DFT results

Calculations on MnNiS4 [#12] with MS-PBEl yield a density of states within about 0.2 eV of the Fermi level of 0.240 states/eV per atom, a spin polarisation near the Fermi level of -50.68 % and a largest spin moment on one atom of 2.917 μB.
Calculations on the (100) surface of BaAu3Ge [#107] (11.9 Å slab) with DFT (r2SCAN) yield a density of states within about 0.2 eV of the Fermi level of 0.385 states/eV per atom.
With r2SCAN-L, we obtain for ZrPd2Au [I4/mmm] a density of states within about 0.2 eV of the Fermi level of 0.342 states/eV per atom and a mean Fermi velocity of 5.736 10⁵ m/s.
Calculations on the (100) surface of SrAu5Ga [#119] (10.7 Å slab) with DFT (r2SCAN) yield a density of states within about 0.2 eV of the Fermi level of 0.291 states/eV per atom.
Calculations on the (0001) surface of Nb3W [#166] (3.7 Å slab) with HISS yield a density of states within about 0.2 eV of the Fermi level of 0.733 states/eV per atom.
Calculations on the (110) surface of Y2ZnAl [#225] (12.6 Å slab) with DFT-PBEsol yield a density of states within about 0.2 eV of the Fermi level of 0.951 states/eV per atom.
Calculations on the (001) surface of Ti5NbIr6 [Immm] (12.2 Å film) with DFT-PBEsol yield a density of states within about 0.2 eV of the Fermi level of 0.928 states/eV per atom.
With optB88-vdW, we obtain for the (110) surface of V2In [#139] (4.5 Å slab) a density of states within about 0.2 eV of the Fermi level of 1.171 states/eV per atom.
Calculations on VMo6 [#166] with r2SCAN+SOC yield a density of states within about 0.2 eV of the Fermi level of 0.496 states/eV per atom.
Calculations on the (110) surface of NbCo2Al3 [P4/mmm] (8.0 Å film) with DFT (LDA) yield a density of states within about 0.2 eV of the Fermi level of 0.826 states/eV per atom.
With HISS+SOC, we obtain for the (110) surface of RuIrCuAl [#99] (6.1 Å slab) a density of states within about 0.2 eV of the Fermi level of 0.387 states/eV per atom.
With hybrid DFT (HSE06), we obtain for the (10-10) surface of CrNi5 [P-62m] (14.7 Å film) a density of states within about 0.2 eV of the Fermi level of 0.237 states/eV per atom, a spin polarisation near the Fermi level of -12.63 % and a largest spin moment on one atom of 3.252 μB.
Calculations on the (110) surface of RhNi3Al4 [#123] (4.1 Å slab) with DFT (r2SCAN) (remark: doubtful) yield a density of states within about 0.2 eV of the Fermi level of 0.676 states/eV per atom.
With hybrid DFT (HSE06), we obtain for the (010) surface of Fe2Zr3Si4 [#12] (3.9 Å slab) a density of states within about 0.2 eV of the Fermi level of 0.405 states/eV per atom.
With DFT (r2SCAN), we obtain for the (100) surface of GaSb [#119] (8.2 Å slab) a density of states within about 0.2 eV of the Fermi level of 0.377 states/eV per atom.
With BEEF-vdW, we obtain for the (010) surface of UAg2Tl2Se4 [#12] (8.3 Å slab) a density of states within about 0.2 eV of the Fermi level of 0.355 states/eV per atom, a spin polarisation near the Fermi level of 100 % and a largest spin moment on one atom of 2.422 μB.
With DFT-PBEsol, we obtain for a slab cut parallel to the (110) plane of ErZn (~7 Å thick, outermost Er replaced by Y) a density of states within about 0.2 eV of the Fermi level of 1.668 states/eV per atom, a spin polarisation near the Fermi level of -39.53 % and a largest spin moment on one atom of 2.495 μB.
Calculations on the (100) surface of ScNi2Al2 [#129] (3.8 Å slab) with r2SCAN+rVV10 yield a density of states within about 0.2 eV of the Fermi level of 0.625 states/eV per atom.
Calculations on a freestanding sheet of Ta2CrS5Se [#8] (layer count 2) with rVV10 yield a density of states within about 0.2 eV of the Fermi level of 0.473 states/eV per atom, a spin polarisation near the Fermi level of -93.82 % and a largest spin moment on one atom of 1.766 μB.
Calculations on the (101) surface of Y2ScAu2 [P4/mbm] (11.8 Å film) with hybrid DFT (HSE06) yield a density of states within about 0.2 eV of the Fermi level of 0.951 states/eV per atom.
With SCAN+rVV10, we obtain for the (11-20) surface of PtNi2Si4 [#166] (7.3 Å slab) (remark: doubtful) a density of states within about 0.2 eV of the Fermi level of 0.395 states/eV per atom.
Calculations on the (100) surface of Au2Cu2Sn [#127] (3.5 Å slab) with SG4 (remark: doubtful) yield a density of states within about 0.2 eV of the Fermi level of 0.340 states/eV per atom.
Calculations on a slab cut parallel to the (10-10) plane of Sc3NiAl3Si2 (roughly 11 angstroms thick, using the ordered phase's crystallographic axes, outermost scandium atoms replaced by yttrium) with DFT (r2SCAN) yield a density of states within about 0.2 eV of the Fermi level of 0.266 states/eV per atom.
With HSEsol, we obtain for the (0001) surface of Ni3Ti-type TiPt3 (11.2 Å slab) a density of states within about 0.2 eV of the Fermi level of 0.476 states/eV per atom.